DFT results

Sr2SbTaO6 (Fm-3m), at 6 GPa
functional: PET-OMAD-S (machine-learned potential)
ΔH relative to R-3: 107.5 meV atom⁻¹